| Crystal | Case | Theory | Remark | Silicon 2p3/2 ionisation energy referred to the adsorbate-free surface's vacuum level after calibration against a single measured line [eV] | Si 2p3/2 binding energy shift relative to the substrate peak [eV] |
|---|---|---|---|---|---|
| dried amorphous SiO2, with strained, exposed Si and 1.4 free OH per nm² | surface Si atom (bonded to 3 O, and to C of the adsorbate; 1.4 Å below the adsorbate-free surface's top heavy atom) beside reacted GaEt3 (split into C4H10Ga (on O) and C2H5 (on Si)), coverage 0.69 per nm² | PBEsol ΔSCF on r²SCAN+rVV10 geometries | its lab check passed, but had no case like this; one small patch, and a learned potential made the glass; the surface is metastable, as it has a lower form; other products may be lower | 108.00 | -0.57 |